Calculated properties

According to r2SCAN+rVV10, Ca8As5Se (I-4) has a permittivity at 633 nm (ε1) of 7.6 and a permittivity at 633 nm (ε2) of 0.15. According to DFT (r2SCAN), orthorhombic BaPd2Si (Pnma, orthorhombic) has a nearest neighbours (Pd–Si) of 2.35 Å and a nearest neighbours (Ba–Pd) of 3.26 Å. At the r2SCAN+U+rVV10 shifted to the HSE06 gap level, triclinic RbCoMnCl6 (P1, triclinic) shows a refractive index at long wavelengths of 1.83, an electronic permittivity of 3.34, a refractive index at 589 nm of 2.07, a birefringence at long wavelengths of 0.237, a birefringence at 589 nm of 0.675 and an onset of direct absorption at 1 per μm of 2.15 eV. At the DFT (r2SCAN) level, Mg2Pd3Ga2 (C2/m) shows an interband ε2 (0.5 eV) of 40, an interband ε2 (0.75 eV) of 29, an interband ε2 (1 eV) of 43, an interband ε2 (1.25 eV) of 31, an interband ε2 (1.5 eV) of 23 and an interband ε2 (2 eV) of 12. At the DFT (r2SCAN) level, orthorhombic Mg5GaAl2 (Cmcm, orthorhombic) shows a states at the Fermi level of 0.41 per eV per atom. At the r2SCAN shifted to the HSE06 gap level, KFePd3O8 (Cm) shows a calculated onset above band gap of 0.01 eV, an onset of direct absorption at 10 per μm of 2.23 eV, a direct absorption at 589 nm of 8.2 per μm and an efficiency of an ideal solar cell 0.5 μm thick by direct absorption of 22.5 %. According to DFT (r2SCAN), tetragonal La6PtAg (I4/mmm, tetragonal) has a resistivity times mean free path along worst axis of 69.3 ×10⁻¹⁶ Ω m². At the r2SCAN+rVV10 shifted to the HSE06 gap level, monoclinic Na3NdEr2Se6 (C2/m, monoclinic) shows a refractive index at long wavelengths of 2.37, an electronic permittivity of 5.62, a refractive index at 589 nm of 2.53, a birefringence at long wavelengths of 0.135, a birefringence at 589 nm of 0.184 and a Abbe number of 11.